ωB97X-D3(BJ) gives gaseous SiMe2(OEt)2 (name: diethoxydimethylsilane) a centre-to-ligand Si–C distance of 1.858 angstrom, a centre-to-ligand Si–O distance of 1.649 angstrom, an angle C-Si-C of 114 degrees, a smallest angle subtended at silicon by its carbon and oxygen neighbours of 105 degrees, a ∠(C–Si–O)_max of 112 degrees and an angle O-Si-O of 111 degrees.
r²SCAN-D4//ωB97X-D3(BJ) gives the gas-phase dissociative electron attachment e⁻ + ZnH(NHtBu) → ZnH + NHtBu⁻ (remark: not checked against measurements) a reaction threshold energy from thermochemistry at 0 K of 2.54 eV.
r²SCAN-D4//PBE0-D3(BJ) gives the gas-phase reaction Ti(NMe2)3(acac) → Ti(NMe2)3 + acac (acac: acetylacetonato) (remark: not checked against measurements) a bond dissociation enthalpy at 298 K of 437.9 kJ/mol.
r²SCAN+rVV10//rev-vdW-DF2 predicts that the reaction 3/2 MoSi2(s) + MoO2Br2(g) → 1/2 Mo5Si3(s) + SiO2(s) + 1/2 SiBr4(g) (remark: this method missed its lab check, putting depositions too far uphill) has an electronic energy of reaction of -4.63 eV, a ΔG_rxn (200 °C, each gas at 1 bar) of -3.96 eV, a ΔG_rxn (300 °C, each gas at 1 bar) of -3.84 eV and a ΔG_rxn (400 °C, each gas at 1 bar) of -3.71 eV.
HSE06 on r²SCAN+rVV10 geometries gives HfO2 + 6.25 at.% Ce (cation basis), orthorhombic Pbca, antipolar (stress-free, Hf30Ce2O64 SQS supercell, one configuration) (remark: not checked against measurements) a calculated energy gap (counting any defect levels) of 4.16 eV.
rev-vdW-DF2//r²SCAN+rVV10 gives initially clean Si(100)-p(2×2) with buckled dimers after adsorption of 6.8 HCl molecules per nm² (simulation cell with a 1.18 nm² cross-section parallel to the surface) (remark: a rebuilt layer, which a real surface needn't reach; r2SCAN+rVV10 missed its lab check on level shifts) a vacuum level offset between the modified and unmodified surfaces (modified minus unmodified), referenced to the bulk-like region of the slab of 0.44 eV.
ωB97X-D3(BJ) predicts that gaseous TaI3 (name: tantalum triiodide) (remark: a ground state's spin is unsure) has a harmonic frequency 1 of 6 (lowest to highest) of 18 cm-1, a harmonic frequency 2 of 6 (lowest to highest) of 38 cm-1, a harmonic frequency 3 of 6 (lowest to highest) of 46 cm-1, a harmonic frequency 4 of 6 (lowest to highest) of 181 cm-1, a harmonic frequency 5 of 6 (lowest to highest) of 217 cm-1 and a harmonic frequency 6 of 6 (lowest to highest) of 254 cm-1.
DFT-PBEsol gives diffusion of the Mo vacancy along the (211) twin boundary in C11b MoSi2 (remark: not checked against measurements) a migration barrier along [1-20] of 3.17 eV, a migration barrier along [21-5] of 3.17 eV, a migration barrier along the easiest direction, referenced to bulk of -2.45 eV and a migration barrier in the easiest direction minus the bulk's, plus the segregation energy of -3.03 eV.
r²SCAN+rVV10 gives Rh_5 on clean β-Mo2N(001) (adsorption only, no surface reaction) (remark: this method missed its lab check; the slab's magnetism may be an artefact) an energy of the heaped or upright form less the flat-lying form of 0.94 eV.
B2GP-PLYP-D3(BJ)//ωB97X-D3(BJ) predicts that gaseous HOCO (name: hydroxyformyl radical) has an ionization energy (adiabatic) of 7.98 eV and an adiabatic electron affinity Eea of 1.39 eV.
optB88-vdW//rev-vdW-DF2 gives the reaction Ni(CH2CCH2)(Cp)* → Ni(Cp)* + CH2CCH2* on Si-terminated NiSi2(111) (remark: the same calculation in rev-vdW-DF2 missed its lab check; the barrier may be far too high, as the path may not begin at the reactant's lowest pose) an ETS − EIS, with the adsorbed reactant as initial state of 0.60 eV.
hybrid DFT (HSE06) predicts that a N antisite on the Al site in 2H-AlN (charge -3, spin 1/2, about C1 symmetry, nucleus: Al with 4 N at 1.81 to 1.90 Å, 2.89 Å from the atom with the most spin) (remark: the isotropic part lacks core polarization) has an isotropic hyperfine parameter a for ²⁷Al of -18.0 MHz and an axial part b of the aluminum-27 hyperfine interaction (A∥ = A_iso + 2b) of 1.11 MHz.
rev-vdW-DF2 on r²SCAN+rVV10 geometries predicts that one He atom in Si3N4 in the amorphous state (most stable site in a single supercell, center 2.61 Å from the nearest unperturbed host atom, shortest guest–host distance d(He–N) = 2.63 Å) (remark: not checked against measurements; a learned potential made the glass) has an insertion energy (from the gas phase, negative when bound) of 0.14 eV.
DFT (r2SCAN) gives a complex of Hf-site Zr and an O-site vacancy in monoclinic HfO2 in P21/c (O site, CN = 3 (Hf), d_avg = 2.08 Å, M = 1 μB (q = +1), 0 μB (q = 0), metastable at q = 0) (remark: such barriers missed their lab check, and real ones can be far lower) a classical activation energy for electron capture at charge +1, from the CC diagram of 0.04 eV and a Marcus barrier for electron capture in charge state +1 of 0.02 eV.
DD-PBE0 on HSE06 geometries predicts that a complex of interstitial H and interstitial O in monoclinic ZrO2 in P21/c (charge 0, spin 1/2, about C1 symmetry, nucleus: Zr with 8 O at 2.06 to 2.36 Å, 4.26 Å from the atom with the most spin) (remark: this charge is never the stable one; the isotropic part is numerically unsure by about 3 MHz; the isotropic part lacks core polarization) has a ⁹¹Zr Fermi contact term A_iso of -5.07 MHz.
hybrid DFT (HSE06) predicts that interstitial Ca in bixbyite In2O3 in Ia-3 (lowest-energy structure on the migration pathway) (remark: not checked against measurements) has a relaxation volume for q = +2, EF at the VBM of 15.9 Å³ and a relaxation volume in charge state +2 with the Fermi level at the conduction band minimum of 27.8 Å³.
RPBE predicts that Si-site Pt in TiSi2 in Cmcm (Si site, Wyckoff 4c, nearest neighbor Si, dNN = 2.38 Å) (remark: not checked against measurements) has an E_f − E_f,min for Pt sites, Ti-rich limit bounded by zero native defect formation energy of 0.64 eV, an E_f − E_f,min for Pt sites, Si-rich limit bounded by zero native defect formation energy of 0.64 eV and a formation energy above that of the most favorable Pt site, for chemical potentials at the middle of their allowed range of 0.64 eV.
ωB97M-V//ωB97X-D3(BJ) predicts that gaseous FeBr2(CO) (name: dibromo(carbonyl)iron) (remark: not checked against measurements; the double hybrid and the other functionals disagree) has a vertical EA of 1.84 eV.
DFT (r2SCAN) gives an O atom (bonded to 2 In and 2 Zn; 3.04 Å from the defect) at an O vacancy (charge 0; the missing O was bonded to 3 In and 1 Zn; nearest metals In at 1.5 Å, Zn at 1.8 Å, In at 2.3 Å, In at 2.9 Å and Zn at 3.3 Å) in amorphous indium gallium zinc oxide with an atomic ratio of In:Ga:Zn = 5:1:6 (remark: not checked against measurements; a learned potential made the glass; with the core hole its sign may differ) a ΔEB(O 1s, initial state) with respect to the pristine-film O average of 0.32 eV and a ΔEB(O 1s, initial state) with respect to the same site in the defect-free cell of 0.16 eV.
HSE06 (partly with r²SCAN force constants) + T-matrix and Boltzmann transport gives Al-site Re in corundum (Al2O3) (q = +1, 3 unpaired e⁻, directional avg., excl. free-carrier scattering) (remark: the same calculation in r2SCAN missed its lab check on dopants that give free carriers; the defect's scattering is probably a little low; leaves out scattering by the defect's spin or reorientation; may not be converged in the phonon mesh) a threshold defect concentration (10% decrease in lattice thermal conductivity κ_lat, 300 K) of 1.4e+19 cm^-3 and a threshold defect concentration (50% decrease in lattice thermal conductivity κ_lat, 300 K) of 2.6e+20 cm^-3.
transition-state theory on r²SCAN+rVV10 predicts that the reaction O-H* + MoCl5 → O-MoCl4* + HCl at a full inhibitor layer of aniline (bound by aniline + OH* → C6H6N* + H2O; 2.7 per nm²), less one molecule per cell, on a-MoO3 surface (4.1 OH nm⁻²) representing the native oxide of molybdenum (A = 1.46 nm², P = 10 Pa) (remark: not checked against measurements; from a constrained structure, not a true saddle; one patch of a glass that a learned potential made; the constraint may raise the top; with estimated vibrations) has an Arrhenius Ea of the reaction from the adsorbed state at 400 °C of 1.07 eV, a log10 of the first-order pre-exponential factor for reaction of the adsorbed species in s⁻¹ at 400 °C of 13.2, a log10 of the rate constant from the adsorbed state in s⁻¹ at 400 °C of 5.2, a log10 of the backward rate constant (s⁻¹) at 400 °C of 9.8 and a decadic logarithm of the reaction probability per incident molecule at 400 °C of -0.1.
DFT (r2SCAN) gives an added oxygen atom in amorphous Al60Ti40 (in one cell, at the most stable site, with nearby atoms Ti 1.95, Ti 1.99, Ti 2.08, Ti 2.14, Ti 2.20 Å away) (remark: a learned potential made the glass) an approximate volume change per added O atom of 2.9 Å³, a change in the cell's magnetic moment on adding O of -2.17 μB and a largest displacement of any host atom (here Al) of 0.42 angstrom.
rev-vdW-DF2 gives Al(N(CH3)2)(ads) on Al3Sc(111) terminated by a mixed Al/Sc layer a d_min(Al_ads-Al_surf) of 2.61 angstrom, an Al–N bond length in the adsorbate of 1.80 angstrom and a C–N bond length in the adsorbate of 1.45 angstrom.
DFT (r2SCAN) predicts that a Ga atom (bonded to 4 O; 3.88 Å from the defect) at an O vacancy holding two H (charge 0; as two H on metals; the missing O was bonded to 2 In and 2 Zn; nearest metals In at 2.0 Å, Zn at 2.2 Å, In at 2.3 Å, Zn at 2.5 Å and Zn at 3.5 Å) in reduced-density amorphous InGaZnO4 (ρ = 5.53 g cm⁻³) (remark: such values missed their lab check; a learned potential made the glass; the sign means little, as η is near 1) has a nuclear quadrupole coupling constant C_Q of ⁷¹Ga of -14.4 MHz and an EFG asymmetry parameter η of 0.91.